According to PBEsol ΔSCF on r²SCAN+rVV10 geometries, a surface O atom (bonded to 2 Hf, and to Hf of the adsorbate; 0.1 Å below the adsorbate-free surface's top heavy atom) beside the adsorbed product of the step O-H* + (O)2HfCl2* → (O)3HfCl* + HCl (earlier: HfCl4 binds at O-H and loses Cl as HCl, then the grafted group loses Cl as HCl to another O-H) on hydroxylated monoclinic HfO2(001) surface (7.6 bridging OH/nm²) (coverage 0.95 per nm²) (remark: its lab check passed, but had no case like this; the product may have lower forms) has an O 1s binding energy (referenced to the vacuum level of the adsorbate-free surface, calibrated to one measured line) of 535.06 eV and a binding energy offset of the oxygen 1s photoemission peak from the substrate's own peak of -0.35 eV.